Calculated properties

According to the RPA on parting layers (on PBEsol's orbitals, with r2SCAN+rVV10's spacing and relaxation), monoclinic Pb$_{2}$CdO$_{2}$Cl$_{2}$ in C2/m, No. 12 has an exfoliation energy by the RPA of 21.4 meV/Å².
At the the RPA on parting layers (on PBEsol's orbitals, with r2SCAN+rVV10's spacing and relaxation) level, monoclinic SrBi$_{2}$O$_{4}$ in C2/m, No. 12 shows an exfoliation energy by the RPA of 16.7 meV/Å².